indium(III) bromide, two-dimensional structure | PBEsol | ionization energy 7.28 eV
SnSSe, two-dimensional structure | revPBE (remark: doubtful) | ionization energy 5.98 eV
lead(II) oxide, two-dimensional structure | PBEsol | ionization energy 4.57 eV
SnZrS₂Se₂, two-dimensional structure, ε = +2% along the shortest lattice translation, zero transverse strain | optB88-vdW | ionization energy 6.19 eV